When EuZn2Si2 (space group I4/mmm) is calculated with r2SCAN, the electrons per atom (filled shells, Eu 5d) is 2.1, the band centre from the Fermi level (filled shells, Eu 5d) is -4.12 eV, the electrons per atom (filled shells, Eu 4f) is 6.9, the band centre from the Fermi level (filled shells, Eu 4f) is -0.62 eV, the electrons per atom (filled shells, Zn 3d) is 9.9 and the band centre from the Fermi level (filled shells, Zn 3d) is -8.24 eV. We ran r2SCAN on monoclinic CsYBeF6 (space group P21/m) and found that its volume is 15 Å³/atom. We ran r2SCAN on tetragonal Ba2Rh3PtSb4 (space group P-4m2) and found that its volume is 23 Å³/atom. We ran r2SCAN on orthorhombic MgRh2B (space group Pmma) and found that its reflectance (450 nm) is 43 %, its reflectance (550 nm) is 50 %, its reflectance (633 nm) is 53 % and its reflectance (650 nm) is 53 %.